Computed values

At the DFT-PBEsol level, CdSiTeO$_6$ (space group #149) shows a frequency of the lowest Γ-point optical mode (negative values denote imaginary frequencies) of 130.0 1/cm, an average high-frequency dielectric constant of 4.018, a long-wavelength index of refraction (isotropic average) of 2.004 and a n$_e$ − n$_o$ of -0.154.
According to MACE-MPA-0 (machine-learned potential), MnCo$_5$As (space group #123) has a frequency of the lowest Γ-point optical mode (negative values denote imaginary frequencies) of 136.0 1/cm.
According to DFT-r2SCAN, ordered CdSi$_{1.5}$Ge$_{0.5}$O$_5$ (space group #2) has a frequency of the lowest Γ-point optical mode (negative values denote imaginary frequencies) of 72.25 1/cm, an average high-frequency dielectric constant of 3.428 and a long-wavelength index of refraction (isotropic average) of 1.851.
According to PET-OMAD-S (machine-learned potential), ScCu$_2$Ga (space group #123) has a frequency of the lowest Γ-point optical mode (negative values denote imaginary frequencies) of 119.9 1/cm.